Computed values

At the transition-state theory on r2SCAN+rVV10 level, the reaction O-[C4H12NSi]* + MoOCl4 → O-MoCl4(O[C4H12NSi])* at a full inhibitor layer of bis(dimethylamino)dimethylsilane (bound by SiMe2(NMe2)2 + H* → SiC4H12N* + C2H7N; 2.1 per nm²) on amorphous SiO2 with 4.1 OH per nm² (1.45 nm² cell, gas at 10 Pa) (remark: not checked against measurements; one patch of a glass that a learned potential made; the adsorbed precursor is ionized, so this holds only at about one per cell; the product can fall back, so it assumes a further step that takes 1 s; the slab has a lower form; with estimated vibrations) shows a log10 of the net rate per site in s⁻¹, ignoring competing reactions (250 °C) of -13.7, a log10 of the net rate per site in s⁻¹, ignoring competing reactions (400 °C) of -13.7 and a log10 of the net rate per site in s⁻¹, ignoring competing reactions (550 °C) of -13.8.